Calculated properties

BaBiLaO₆Sr (space group P1̄, no. 2)
functional: r²SCAN
V/N: 16.5 Å3/atom

Eu₇Er₈VTe₁₆ (europium erbium vanadium telluride) (space group R3̄m, no. 166)
functional: r²SCAN+rVV10
remark: 4f moments left out; the magnetic order is undecided
maximum local moment m_max: 6.91 μB
magnetisation μ_0M: 0.12 T
absolute spin polarisation at the Fermi level: 23 %
energy by which FM order is favored over the best competing order: -7 meV per magnetic atom

SbSe₂ (space group C2/m, no. 12)
functional: r²SCAN+rVV10
bulk modulus B: 29 GPa

Sc₂Nb₃Si₃ (scandium niobium silicide) (space group Cmcm, no. 63)
functional: r²SCAN
V/N: 17.3 Å3/atom